compound, space group, functional, electronic DOS in a window of about ±0.2 eV centered on the Fermi energy [states/eV per atom]
K2AgF4, C2/m, PBE, 0.600